First-principles data

* ZrGeO4 in I41/a, -1.5% biaxial strain in the (001) plane, other dimensions held: HSEsol calculated electronic band gap 5.88 eV
* C18H10S2 in P21/c: r2SCAN+D4 calculated electronic band gap 2.42 eV
* HoBi2O4I in P4/mmm: HSE06 calculated electronic band gap 2.40 eV
* ordered Rb0.5Li0.5HBrCl in P1: TASK calculated electronic band gap 7.30 eV
* WTiSiC3 in P3m1: HSE06 calculated electronic band gap 0.00 eV
* AcLaTl2Te3Se in C2/m, (001) biaxial strain, ε = +1%: HSE06 calculated electronic band gap 1.86 eV
* Co2Rh3Al3 in P4/mmm: r2SCAN calculated electronic band gap 0.00 eV
* Ti2IrSi2 in P4/mbm: HSE12+SOC calculated electronic band gap 0.00 eV
* Hf2Pt2Co2ZnGa in P-4m2, under 3 GPa pressure: vdW-DF2 calculated electronic band gap 0.00 eV
* FeCo3Si2 in Cm, Cm-type order, 53% pairs of dissimilar atoms: HSE06 calculated electronic band gap 0.00 eV
* TaNb2Mo4 in R3m: SOGGA calculated electronic band gap 0.00 eV
* ordered In0.5Al0.25Ga0.25P0.5As0.5 in P2: r2SCAN calculated electronic band gap 1.21 eV
* Sb2Se3 in P-3m1: r2SCAN calculated electronic band gap 0.27 eV [experiment: Sb2Se3 (orthorhombic, Pnma): band gap 1.2 eV]
* MnCuZn6 in P4/mmm, (001) biaxial strain, ε = +2%: PBEsol+DMFT calculated electronic band gap 0.00 eV
* V2Sn3S6Se4 in P3m1, uniaxial strain ε = +3% along [11-20]: HSE06+D3(BJ) calculated electronic band gap 0.00 eV
* Cs3MoO3H3 in R3, constrained to the Cs3MoO3F3 lattice: HSEsol calculated electronic band gap 3.86 eV